Computed values

tetragonal VRuNiGa [No. 119], (100) surface plane, 7.6 Å thick film by mBEEF (remark: doubtful: it includes the strain energy of another functional's geometry) → surface energy 2.54 J/m²
cubic HfTiMoCo [No. 216], (110) surface plane, 4.4 Å thick film by HSEsol (remark: doubtful: it includes the strain energy of another functional's geometry) → surface energy 2.54 J/m²
rock-salt tin(II) selenide, (110) surface plane, 8.4 Å thick film by optB88-vdW → surface energy 0.34 J/m²
Ca4Au5In [P4/mmm], (110) surface, 10.1 Å film by MS0 (remark: doubtful: it includes the strain energy of another functional's geometry) → surface energy 0.62 J/m²
SrMg5In6 [Cmmm], (010) surface, 14.2 Å film by DFT (PBEsol) → surface energy 0.73 J/m²
trigonal ordered Cs0.5Rb0.5CdP [No. 164], (11-20) surface plane, 6.6 Å thick film by r2SCAN+D4+SOC → surface energy 0.52 J/m²
trigonal RhPd [No. 156], (11-20) surface plane, 9.5 Å thick film by optB88-vdW (remark: doubtful: it includes the strain energy of another functional's geometry) → surface energy 2.18 J/m²
In2NAs [Pmc21], (110) surface, 10.1 Å film by r2SCAN+SOC (remark: doubtful: it includes the strain energy of another functional's geometry) → surface energy 0.56 J/m²
ScBi2S4Cl [C2/m], (010) surface, 3.9 Å film by r2SCAN meta-GGA → surface energy 0.30 J/m²
Sc2ZrNiAu2Al3 [Amm2], (010) surface, 12.5 Å film by PET-OMat-S (machine-learned potential) → surface energy 1.45 J/m²
Sr2MgZn [R3m], (11-20) surface, 4.7 Å film by r2SCAN+SOC (remark: doubtful: it includes the strain energy of another functional's geometry) → surface energy 0.50 J/m²
orthorhombic Ba3Pd2Ga2 [No. 71], (100) surface plane, 10.9 Å thick film by r2SCAN+SOC (remark: doubtful: it includes the strain energy of another functional's geometry) → surface energy 0.61 J/m²